tetragonal Hf5Mg (P4/mmm) by HISS → average volume per atom 22.8 Å^3/atom
rhombohedral CdInPS (R3m) by rev-vdW-DF2 → average volume per atom 26.3 Å^3/atom
NbVIr2 (P4/mmm) by SCAN → average volume per atom 14.4 Å^3/atom
As3O4I (P4/mmm) by MACE-MPA-0 (machine-learned potential) → average volume per atom 14.8 Å^3/atom